Simulation summary

| compound | symmetry | system | method | remark | result |
|---|---|---|---|---|---|
| Co$_{2}$PtIr$_{2}$Al$_{3}$ | Pmm2 | - | DFT (LDA) | - | density of states within about 0.2 eV of the Fermi level 0.709 states/eV per atom; spin polarisation near the Fermi level -10.06 %; largest spin moment on one atom 0.685 μB |
| Ni3Sn | P63/mmc | -1% uniaxial strain along [0001] | DFT-PBEsol | doubtful: the average over energy may be far from the value at the Fermi level itself, and can even change the other way | density of states within about 0.2 eV of the Fermi level 0.588 states/eV per atom |
| YSc2InC | P4/mmm | - | WC | - | density of states within about 0.2 eV of the Fermi level 0.218 states/eV per atom |
| Ba$_{2}$InBi$_{5}$ | I4mm | -2.4% uniaxial strain along [110] | DFT-PBEsol | - | density of states within about 0.2 eV of the Fermi level 0.584 states/eV per atom; energy relative to the unstrained cell 1.843 meV/atom; uniaxial stress, positive in tension -0.747 GPa |
| TiTaCr$_{4}$ | F-43m | - | DFT-HSE06 | - | density of states within about 0.2 eV of the Fermi level 0.368 states/eV per atom |
| Hf$_{5}$ZrGa$_{2}$O$_{2}$ | Amm2 | - | DFT-r2SCAN | - | density of states within about 0.2 eV of the Fermi level 0.457 states/eV per atom |
| Co$_{7}$Pt | Fm-3m | +2% biaxial strain in the (001) plane | rMGGAC | doubtful: the cells may be in different spin or electronic states, so their differences needn't come from the stated change | density of states within about 0.2 eV of the Fermi level 0.572 states/eV per atom; spin polarisation near the Fermi level -55.32 %; largest spin moment on one atom 2.025 μB |
| La$_{2}$Cu$_{3}$AlSn$_{4}$ | P-4m2 | - | DFT-PBEsol | - | density of states within about 0.2 eV of the Fermi level 0.240 states/eV per atom |
| Rh3Co5 | I-4m2 | - | DFT-PBEsol | - | density of states within about 0.2 eV of the Fermi level 1.502 states/eV per atom; spin polarisation near the Fermi level -24.12 %; largest spin moment on one atom 1.617 μB |
| WIrO$_{4}$ | Cmmm | - | LDA (VWN) | - | density of states within about 0.2 eV of the Fermi level 0.282 states/eV per atom |
| W$_{2}$NbAl$_{5}$ | I4/mmm | on the lattice of Ti2NbAl5 | DFT-HSE06 | - | density of states within about 0.2 eV of the Fermi level 0.388 states/eV per atom |
| BaSrSn$_{4}$ | P2/m | - | DFT-PBEsol | - | density of states within about 0.2 eV of the Fermi level 0.111 states/eV per atom |
| ZrW2TaC4 | C2/m | - | vdW-DF2 | - | density of states within about 0.2 eV of the Fermi level 0.295 states/eV per atom |
| Nb$_{2}$RhCu$_{3}$Al$_{2}$ | P3m1 | - | DFT-PBEsol | - | density of states within about 0.2 eV of the Fermi level 0.466 states/eV per atom |
| Cu$_{2}$ZnGeSTe$_{3}$ | Cm | - | DFT-r2SCAN | - | density of states within about 0.2 eV of the Fermi level 0.038 states/eV per atom |
| MnFePd$_{2}$Ni$_{4}$ | P4/mmm | +1% biaxial strain in the (001) plane | DFT (LDA) | - | density of states within about 0.2 eV of the Fermi level 0.761 states/eV per atom; spin polarisation near the Fermi level -35.40 %; largest spin moment on one atom 3.326 μB |
| SrLa$_{2}$Cu$_{3}$Ag$_{3}$ | P-62m | +1.6% uniaxial strain along [11-20] | TPSS | - | density of states within about 0.2 eV of the Fermi level 0.676 states/eV per atom |
| VH4 | C2/c | on the lattice of SnH4 | r2SCAN+rVV10 | - | density of states within about 0.2 eV of the Fermi level 0.993 states/eV per atom; spin polarisation near the Fermi level 100 %; largest spin moment on one atom 1.106 μB |
| Fe$_{2}$ZnSi | P4/mmm | +1.5% uniaxial strain along [001] | PBEsol+SOC | - | density of states within about 0.2 eV of the Fermi level 0.911 states/eV per atom; largest spin moment on one atom 0.718 μB; largest orbital moment on one atom, in size 0.032 μB |
| FeNi$_{5}$Al$_{2}$ | I4/mmm | - | DFT-r2SCAN | - | density of states within about 0.2 eV of the Fermi level 0.494 states/eV per atom; spin polarisation near the Fermi level -51.96 %; largest spin moment on one atom 2.818 μB |
| LaSnO | P4/nmm | - | DFT-PBEsol | - | density of states within about 0.2 eV of the Fermi level 0.234 states/eV per atom |
| ZrPdNiAl | P-6m2 | - | DFT (LDA) | - | density of states within about 0.2 eV of the Fermi level 0.678 states/eV per atom |
| Ba$_{2}$NiP$_{2}$ | I4/mmm | - | r2SCAN+rVV10 | - | density of states within about 0.2 eV of the Fermi level 0.249 states/eV per atom; spin polarisation near the Fermi level -67.08 %; largest spin moment on one atom 1.010 μB |
| YRuPO | P4/nmm | +0.5% biaxial strain in the (001) plane | LDA+SOC | - | density of states within about 0.2 eV of the Fermi level 0.307 states/eV per atom |
| BaMgIn$_{3}$ | I-4m2 | at 2 GPa | HSEsol | - | density of states within about 0.2 eV of the Fermi level 0.253 states/eV per atom |
| Mg$_{4}$RhCu$_{2}$Ag | R-3m | - | DFT-r2SCAN | - | density of states within about 0.2 eV of the Fermi level 0.352 states/eV per atom |
| SrCuGe | P6$_{3}$/mmc | - | WC | - | density of states within about 0.2 eV of the Fermi level 0.790 states/eV per atom |
| Nb$_{2}$Co$_{3}$Cu | R-3m | -2% biaxial strain in the (10-10) plane | revTPSS | - | density of states within about 0.2 eV of the Fermi level 1.273 states/eV per atom |
| LuSnO | P4/nmm | on the lattice of GdSnO | DFT-PBEsol | - | density of states within about 0.2 eV of the Fermi level 0.196 states/eV per atom |
| AuGe$_{4}$BiSb$_{4}$ | P2 | at 3 GPa | WC | - | density of states within about 0.2 eV of the Fermi level 0.451 states/eV per atom |
| MnCu$_{4}$Al$_{5}$ | P4/mmm | on the lattice of MnCu4Zn5 | rSCAN | - | density of states within about 0.2 eV of the Fermi level 0.333 states/eV per atom; largest spin moment on one atom 2.704 μB |
| SrAgBi | P-6m2 | - | rSCAN | - | density of states within about 0.2 eV of the Fermi level 0.168 states/eV per atom; mean Fermi velocity 3.880 10⁵ m/s |